Simulation summary

Q: What does PBEsol give for BiSbNb2O8 in P-1?
A: The one-third of the trace of the high-frequency dielectric tensor is 6.328 and the n∞ (orientational average) is 2.515.

Task: estimate the r2SCAN+D3(BJ) result for RbCdYBr5Cl in P1.
Answer: one-third of the trace of the high-frequency dielectric tensor 2.870 and n∞ (orientational average) 1.694

Q: What does PBEsol give for YCuSnSe2S in Cc (+2.4% equibiaxial strain in (100), other strain components zero) (remark: doubtful)?
A: The one-third of the trace of the high-frequency dielectric tensor is 10.88 and the n∞ (orientational average) is 3.298.

Task: estimate the r2SCAN+D3(BJ)-ATM result for CaNbSbO6 in Cm.
Answer: one-third of the trace of the high-frequency dielectric tensor 3.763 and n∞ (orientational average) 1.940

Task: estimate the PBEsol result for GaAl6As7 in R3m (remark: doubtful).
Answer: one-third of the trace of the high-frequency dielectric tensor 10.05, average lattice thermal conductivity at room temperature 40.25 W/(m·K), lattice thermal conductivity κ⊥ (normal to c) at room temperature 44.71 W/(m·K), c-axis component of the lattice thermal conductivity tensor at room temperature 31.34 W/(m·K), mean phonon thermal conductivity κph at room temperature, excluding phonon-isotope scattering 40.44 W/(m·K) and n∞ (orientational average) 3.171

Task: estimate the AK13 result for CsYLuF7 in Amm2.
Answer: one-third of the trace of the high-frequency dielectric tensor 2.107 and n∞ (orientational average) 1.451

Q: What does r²SCAN give for CsYHgBr6 in P312 (1 GPa)?
A: The one-third of the trace of the high-frequency dielectric tensor is 3.292, the n∞ (orientational average) is 1.815 and the optical birefringence (extraordinary minus ordinary) is -0.126.

Task: estimate the PBEsol result for RbTlO2 in R3m (remark: doubtful).
Answer: one-third of the trace of the high-frequency dielectric tensor 5.094, average lattice thermal conductivity at room temperature 4.247 W/(m·K), lattice thermal conductivity κ⊥ (normal to c) at room temperature 5.008 W/(m·K), c-axis component of the lattice thermal conductivity tensor at room temperature 2.725 W/(m·K), mean phonon thermal conductivity κph at room temperature, excluding phonon-isotope scattering 4.264 W/(m·K) and n∞ (orientational average) 2.257

Q: What does PBEsol give for Rb2NaZrOF5 in I4mm?
A: The one-third of the trace of the high-frequency dielectric tensor is 2.350, the n∞ (orientational average) is 1.533, the optical birefringence (extraordinary minus ordinary) is 0.046 and the lowest q = 0 optical phonon frequency ν_opt (minus sign if imaginary) is -29.05 cm^-1.

Task: estimate the PBEsol result for Na2Al2PoTe3 in Fmm2 (remark: doubtful).
Answer: one-third of the trace of the high-frequency dielectric tensor 8.595 and n∞ (orientational average) 2.932

Task: estimate the r2SCAN+D3(BJ)-ATM result for Be2CdZnO4 in P3m1 (remark: doubtful).
Answer: one-third of the trace of the high-frequency dielectric tensor 4.387 and n∞ (orientational average) 2.095

Task: estimate the r²SCAN result for Fr3CsCuBr3 in Amm2.
Answer: one-third of the trace of the high-frequency dielectric tensor 2.930 and n∞ (orientational average) 1.712